[transition-state theory on HSE06-D3(BJ)//r²SCAN+rVV10] (101)-oriented α-cristobalite SiO2 with surface Si–H species at an areal density of 4.9 nm⁻², reaction Si-H* + MoOCl4 → Si-(MoOCl4·H)*, 1.63 nm² periodic slab, gas held at 10 Pa (remark: r2SCAN+rVV10 missed its lab check on sticking probabilities; the product can fall back, so it assumes a further step that takes 1 s; with estimated vibrations): log10 of the net rate per site in s⁻¹ at 150 °C, ignoring competing reactions = -10.5, log10 of the net rate per site in s⁻¹ at 250 °C, ignoring competing reactions = -8.6, log10 of the net rate per site in s⁻¹ at 350 °C, ignoring competing reactions = -7.7, log10 of the net rate per site in s⁻¹ at 450 °C, ignoring competing reactions = -8.3